DFT results

Calculations on ZrNb₂C₃ [P3̄m1] with phonons alone in PBEsol, at 300 K yield a mean free path of electrons at 300 K of 5.2 nm. Calculations on TiNb₃C₄ [Cmmm] with phonons alone in PBEsol, at 300 K yield a mean free path of electrons at 300 K of 5.0 nm. Calculations on Sc3SbTe2 [P-3m1] with phonons alone in PBEsol, at 300 K yield a mean free path of electrons at 300 K of 3.8 nm. With phonons alone in PBEsol, at 300 K, we obtain for V₆Mo [R3̄] a mean free path of electrons at 300 K of 2.5 nm. With phonons alone in PBEsol, at 300 K, we obtain for La2Pd2In [P4/mbm] a mean free path of electrons at 300 K of 3.8 nm. Calculations on A15 Zr₃Hg with the Boltzmann equation for a metal (on r2SCAN's electron-phonon coupling, with PBEsol's spin-orbit correction) yield a mean free path of electrons at 300 K of 6.8 nm, a phonon-limited resistivity at 300 K of 30.99 μΩ cm, a resistivity at 300 K of a square wire 8 nm wide in r2SCAN, with any correction for spin-orbit coupling of 52.5 μΩ cm, a Drude lifetime of the electrons at 300 K in r2SCAN, with any correction for spin-orbit coupling of 13.5 fs, a ratio of the highest to the lowest resistivity by direction in r2SCAN, with any correction for spin-orbit coupling of 1.00 and a phonon-limited resistivity at 300 K along the best direction in r2SCAN, with any correction for spin-orbit coupling of 30.99 μΩ cm. Calculations on Hf₃N [R3̄c] with the Boltzmann equation for a metal (on r2SCAN's electron-phonon coupling, with PBEsol's spin-orbit correction) yield a mean free path of electrons at 300 K of 2.4 nm, a phonon-limited resistivity at 300 K of 78.73 μΩ cm, a resistivity at 300 K of a square wire 8 nm wide in r2SCAN, with any correction for spin-orbit coupling of 62.8 μΩ cm, a Drude lifetime of the electrons at 300 K in r2SCAN, with any correction for spin-orbit coupling of 7.6 fs, a ratio of the highest to the lowest resistivity by direction in r2SCAN, with any correction for spin-orbit coupling of 2.09 and a phonon-limited resistivity at 300 K along the best direction in r2SCAN, with any correction for spin-orbit coupling of 51.32 μΩ cm. Calculations on L21 Ni₂TiIn with phonons alone in PBEsol, at 300 K yield a mean free path of electrons at 300 K of 1.9 nm.